DFT results

According to DFT-r2SCAN, C1 Si7 (space group P-43m) has a calculated energy band gap of 0.0 eV. At the DFT-HSE06 level, Br4 Li2 Sr1 (space group C2/m) shows a calculated energy band gap of 5.8 eV. According to DFT-r2SCAN, α-trilithium hexahydroaluminate has a calculated energy band gap of 4.2 eV. According to DFT-HSE06, cesium closo-dodecaborate (Cs2B12H12) (space group Fm-3) has a calculated energy band gap of 6.5 eV. At the DFT-HSE06 level, BaSrO2 (space group R-3m) shows a calculated energy band gap of 4.0 eV. According to DFT-r2SCAN, ScFeGe (space group P-62m) has a calculated energy band gap of 0.0 eV. According to DFT-HSE06, CaV3O8 (space group C2/m) has a calculated energy band gap of 2.5 eV. According to DFT-HSE06, CaBePH (space group P3m1) has a calculated energy band gap of 1.8 eV. According to DFT-HSE06, Ca1 Cl3 Na1 (space group R-3) has a calculated energy band gap of 7.0 eV. At the DFT-r2SCAN level, Fe1 Ir4 (space group I4/m) shows a calculated energy band gap of 0.0 eV. According to DFT-r2SCAN, B1 Ba2 Br1 O3 (space group P-3m1) has a calculated energy band gap of 4.0 eV. According to DFT-HSE06, C3A (Ca3Al2O6) (space group C2/m) has a calculated energy band gap of 5.2 eV.